rhombohedral Al3GaMg2O8 in R-3m, Co-for-Al substitution, 1 of 6 replaced by r2SCAN+rVV10 -> calculated largest energy gap near the Fermi level 2.443 eV, calculated energy gap between occupied and unoccupied states 2.443 eV
orthorhombic Ge7Si in Amm2 by HSE06 -> calculated largest energy gap near the Fermi level 0.809 eV, calculated energy gap between occupied and unoccupied states 0.809 eV
Na14Mn2O9 in P-3, As substituting for O (site 3 of 3), 1 in 9 by HSE03 -> calculated largest energy gap near the Fermi level 0.400 eV, calculated energy gap between occupied and unoccupied states 0.000 eV, total magnetization of the cell 9 μB, largest single-site spin moment (m_max) 4.134 μB
orthorhombic Cs2P3 in Fmmm by rSCAN -> calculated largest energy gap near the Fermi level 1.052 eV, calculated energy gap between occupied and unoccupied states 1.000 eV
rhombohedral ZrHfCa2S6 in R3, neutral Zr interstitial, 30-atom supercell by HSE06@PBE -> calculated largest energy gap near the Fermi level 1.497 eV, calculated energy gap between occupied and unoccupied states 0.499 eV
trigonal AlInN2 in P3m1, Si-for-Al substitution, 1 of 9 replaced by LDA -> calculated largest energy gap near the Fermi level 0.936 eV, calculated energy gap between occupied and unoccupied states 0.000 eV [measured: Al0.5In0.5N (alloy, wurtzite, P63mc): optical gap = 2.56 eV (film, sputtered on sapphire, degenerate n-type 10^20-10^21 cm-3, Burstein-Moss shifted)]
SnHf3Se2S6, neutral Se-on-S antisite (next to 2 Hf and 1 Sn) in a sheet, 36-atom supercell by HSE06 -> calculated largest energy gap near the Fermi level 0.795 eV, calculated energy gap between occupied and unoccupied states 0.795 eV
cubic Cd3ZnS4 in P-43m by PBE0@PBE -> calculated largest energy gap near the Fermi level 2.844 eV, calculated energy gap between occupied and unoccupied states 2.844 eV
orthorhombic AlOCl in Pmmn, P-for-O substitution, 1 of 8 replaced by HSE06@PBE -> calculated largest energy gap near the Fermi level 3.175 eV, calculated energy gap between occupied and unoccupied states 1.183 eV, total magnetization of the cell 1 μB, largest single-site spin moment (m_max) 0.249 μB
t-Se, substitutional Br, 1 of 27 replaced by PBE+D3(BJ) -> calculated largest energy gap near the Fermi level 0.231 eV, calculated energy gap between occupied and unoccupied states 0.000 eV [measured: undoped Se (P3121): band gap = 1.86 eV]
rhombohedral CdZnC2O6 in R-3, neutral C interstitial, 40-atom supercell by r2SCAN -> calculated largest energy gap near the Fermi level 2.454 eV, calculated energy gap between occupied and unoccupied states 2.454 eV
trigonal Ge3N4 in P31c, C-for-N substitution (site 1 of 4), 1 of 16 replaced by HSE06@PBE (remark: doubtful) -> calculated largest energy gap near the Fermi level 2.138 eV